Task: estimate the r²SCAN+rVV10 result for MgCd<sub>2</sub>Se<sub>3</sub> (space group #44).
Answer: donor level depth E<sub>C</sub> − E<sub>D</sub> (hydrogenic model) 29.8 meV, orbit radius of a donor electron in the hydrogenic model 28.3 Å and static permittivity ε<sub>s</sub> in the screened Coulomb potential of a point charge 8.5

Q: What does DFT-r2SCAN give for ordered CdSe<sub>0.5</sub>S<sub>0.5</sub> (space group #156)?
A: The donor level depth E<sub>C</sub> − E<sub>D</sub> (hydrogenic model) is 21.1 meV, the orbit radius of a donor electron in the hydrogenic model is 36.2 Å and the static permittivity ε<sub>s</sub> in the screened Coulomb potential of a point charge is 9.4.

Q: What does r²SCAN+rVV10 give for CaMgS<sub>2</sub> (space group #166)?
A: The donor level depth E<sub>C</sub> − E<sub>D</sub> (hydrogenic model) is 59.2 meV, the orbit radius of a donor electron in the hydrogenic model is 9.7 Å and the static permittivity ε<sub>s</sub> in the screened Coulomb potential of a point charge is 12.3.

Q: What does r²SCAN+rVV10 give for CdZn4Se5 (space group I-4m2)?
A: The donor level depth E<sub>C</sub> − E<sub>D</sub> (hydrogenic model) is 18.9 meV, the orbit radius of a donor electron in the hydrogenic model is 39.9 Å and the static permittivity ε<sub>s</sub> in the screened Coulomb potential of a point charge is 9.5.